According to PBEsol, TaNb₅AsP₅ [Cm, no. 8] has a volume of 15.8 Å³/atom.

At the EAM (force field) level, TaAl5 [R-3c] (+2.25% uniaxial strain along [0001]) (remark: doubtful: it relaxed to a cell whose proportions differ from the given one's by over 8%) shows a volume of 17.0 Å³/atom.

According to PBE, hexagonal GeSb2Te4 [R-3m] has a volume of 30.4 Å³/atom.

According to rev-vdW-DF2, GeGa2Te4 [R-3m] (+0.8% biaxial strain in the (0001) plane) has a volume of 27.4 Å³/atom.

According to PET-OMat-S+D3(BJ) (machine-learned potential), LiCa₂LaTi₄O₁₂ [I4/mmm, no. 139] (at p = 4 GPa) has a volume of 11.3 Å³/atom.

According to MACE-MPA-0 (machine-learned potential), Ag₃Cu₃Sn₂ [P6̄m2, no. 187] (-2.4% uniaxial strain parallel to [11̄00]) has a volume of 17.0 Å³/atom.

At the PET-OMat-S+D3(BJ) (machine-learned potential) level, ZrPtS₄ [C2/m, no. 12] (-0.75% biaxial strain parallel to (100)) shows a volume of 20.0 Å³/atom.

At the PBE level, CdZnW₂O₈ [P2, no. 3] shows a volume of 12.3 Å³/atom.